DFT results

ScK<sub>3</sub>Cl<sub>6</sub> in R-3, No. 148, neutral Sc-on-K antisite (site 1 of 2), 30-atom cell; PBEsol; average nearest-neighbor outward relaxation at the defect site -0.438 Å; maximum host-atom displacement Δr<sub>max</sub> 0.526 Å
Sr2Au3Zn4Al in P-4m2, neutral Sr vacancy, 30-atom cell; r²SCAN; average nearest-neighbor outward relaxation at the defect site -0.063 Å; maximum host-atom displacement Δr<sub>max</sub> 0.504 Å
RuMo<sub>8</sub> in I4/mmm, No. 139, neutral missing Mo atom (next to 6 Mo and 2 Ru), 27-atom cell; r²SCAN; average nearest-neighbor outward relaxation at the defect site 0.007 Å; maximum host-atom displacement Δr<sub>max</sub> 0.058 Å
PtBaS<sub>6</sub> in P-1, No. 2, neutral missing S atom (next to 1 S), 24-atom cell; r²SCAN; average nearest-neighbor outward relaxation at the defect site -0.837 Å; maximum host-atom displacement Δr<sub>max</sub> 0.986 Å
MnFeRh4Al2 in P4/mmm, neutral Mn-on-Al antisite (site 2 of 2), 32-atom cell; PBEsol; average nearest-neighbor outward relaxation at the defect site 0.006 Å; maximum host-atom displacement Δr<sub>max</sub> 0.006 Å
Al<sub>4</sub>CuRu in P4/mmm, No. 123, neutral missing Cu atom, 24-atom cell; r²SCAN; average nearest-neighbor outward relaxation at the defect site 0.033 Å; maximum host-atom displacement Δr<sub>max</sub> 0.033 Å
GaPt<sub>9</sub>Mg<sub>2</sub> in P4/mmm, No. 123, neutral missing Mg atom, 24-atom cell; r²SCAN; average nearest-neighbor outward relaxation at the defect site -0.035 Å; maximum host-atom displacement Δr<sub>max</sub> 0.099 Å
SrPdRhGe2 in I-4m2, neutral Sr vacancy, 25-atom cell; r²SCAN; average nearest-neighbor outward relaxation at the defect site -0.011 Å; maximum host-atom displacement Δr<sub>max</sub> 0.042 Å